Simulation summary

r2SCAN on r2SCAN+rVV10 geometries predicts that 2H-phase MoTe2 (P63/mmc) with 4.17% Tc-for-Mo substitution (dopant concentration 5.4×10²⁰ cm⁻³) (bulk layered host, neutral dopants in periodic supercell geometry, lattice held at undoped r2SCAN+rVV10 values, site sym. mm2, w/o SOC) (remark: not checked against measurements; another form is close in energy, and other methods may prefer it) has an energy shift upon doping of the lowest majority-spin level of the split conduction band minimum of -0.046 eV, a spectral weight (lowest level of the split CB edge, majority spin) of 77 %, a shift ΔE of the second-lowest CBM-derived majority-spin level upon doping of 0.160 eV and a share of spectral weight in the second-lowest sublevel of the split CBM, majority spin of 8 %.
r2SCAN gives 4H-SiC:Ti (P63mc, 1.56% of C sites, [Ti] = 7.6×10²⁰ cm⁻³) (dopants: neutral and periodic, site: quasi-cubic, neighbors: 4 Si, lattice: undoped r2SCAN, site symmetry: m, SOC: off) (remark: not checked against measurements) a shift of the lowest split CBM level upon doping of -0.047 eV, an unfolded spectral weight of the lowest component of the split conduction band minimum of 51 %, a shift of the second-lowest split CBM level upon doping of 0.052 eV, a spectral weight of the second-lowest sublevel of the split CBM of 8 %, a doping-induced shift of the third-lowest sublevel of the split conduction band edge of 0.371 eV and a spectral weight of the third-lowest level of the split bottom of the conduction band of 19 %.
TASK on r2SCAN geometries gives Nb-doped MgZnO2 (Pmc2₁), 12.5% Nb_Mg, 2.6×10²¹ cm⁻³ (ordered alloy supercell, periodic charge-neutral doping, pristine r2SCAN lattice constants, SOC not included) (remark: not checked against measurements) an energy shift upon doping of the lowest majority-spin level of the split conduction band minimum of -0.418 eV, a spectral weight (lowest level of the split CB edge, majority spin) of 39 %, a shift ΔE of the second-lowest CBM-derived majority-spin level upon doping of -0.351 eV and a share of spectral weight in the second-lowest sublevel of the split CBM, majority spin of 55 %.
LAK on r2SCAN geometries gives 4H-SiC (P63mc) with Se on 6.25% of the Si sites (3.0×10²¹ cm⁻³) (periodic array of neutral dopants, site beside 4 C (quasi-cubic), at the undoped r2SCAN lattice, site symmetry m, no spin-orbit coupling) (remark: not checked against measurements; another form is close in energy, and other methods may prefer it; the conduction band edge is ill-defined) a shift of the lowest split CBM level upon doping of -0.364 eV, an unfolded spectral weight of the lowest component of the split conduction band minimum of 40 %, a shift of the second-lowest split CBM level upon doping of -0.023 eV, a spectral weight of the second-lowest sublevel of the split CBM of 25 %, a doping-induced shift of the third-lowest sublevel of the split conduction band edge of 0.178 eV and a spectral weight of the third-lowest level of the split bottom of the conduction band of 13 %.
TASK on r2SCAN geometries predicts that N-doped Si3Ge (P-4m2, 3.12% of Ge sites substituted, 3.8×10²⁰ cm⁻³) (ordered (non-random) alloy, ordered array of neutral dopants, undoped-host r2SCAN cell, site point group Cs, SOC off) (remark: not checked against measurements; another form is close in energy, and other methods may prefer it; the conduction band edge is ill-defined) has an energy shift of the lowest minority-spin split CBM level relative to the undoped host of -0.216 eV, a spectral weight of the lowest component of the split conduction band minimum in the minority-spin channel of 37 %, a shift due to doping of the second-lowest minority-spin level arising from the splitting of the conduction band minimum (CBM) of 0.120 eV and a minority-spin spectral weight of the second-lowest level of the split conduction band edge of 58 %.
r2SCAN gives InGaZnO4 (R3m) with Pb on 11.1% of the Zn sites (1.4×10²¹ cm⁻³) (crystal with Ga and Zn in separate layers, periodic array of neutral dopants, at the undoped r2SCAN lattice, no spin-orbit coupling) (remark: not checked against measurements; the conduction band edge is ill-defined) a shift of the lowest split CBM level upon doping of -0.956 eV, an unfolded spectral weight of the lowest component of the split conduction band minimum of 45 %, a shift of the second-lowest split CBM level upon doping of 0.588 eV and a spectral weight of the second-lowest sublevel of the split CBM of 53 %.